- amorphous InGaZnO4 (cooled at 270 K/ps), O atom (bonded to 3 Ga at 1.83 to 1.95 Å), defect-free, quenched sample 5: HSE06 on r2SCAN geometries (remark: such values missed their lab check; a learned potential made the glass) nuclear quadrupole coupling constant C_Q of ¹⁷O 3.76 MHz